Calculated properties

compound; system; theory; remark; initial-state chemical shift of the Ga 1s binding energy from its mean in the defect-free film [eV]; Ga 1s BE shift (initial state only, same atom, defective minus pristine) [eV]
amorphous indium gallium zinc oxide with an atomic ratio of In:Ga:Zn = 1:4:1; "Ga atom (bonded to 5 O; 3.14 Å from the defect) at an O vacancy holding two H (charge 0; as two H on metals; the missing O was bonded to 3 Ga; nearest metals Ga at 1.8 Å, Ga at 2.0 Å, Ga at 2.4 Å, Ga at 2.8 Å and Zn at 3.2 Å)"; DFT (r2SCAN); "not checked against measurements; a learned potential made the glass; with the core hole its sign may differ"; -0.02; -0.11
amorphous Ga2O3 (a-Ga2O3); "Ga atom (bonded to 4 O; to 5 O without the defect; 3.41 Å from the defect) at an O vacancy (charge 0; the missing O was bonded to 3 Ga; nearest metals Ga at 1.3 Å, Ga at 1.8 Å, Ga at 1.9 Å, Ga at 3.2 Å and Ga at 3.4 Å)"; DFT (r2SCAN); "not checked against measurements; a learned potential made the glass; includes a lasting rearrangement of the glass; with the core hole its sign may differ"; 0.12; 0.24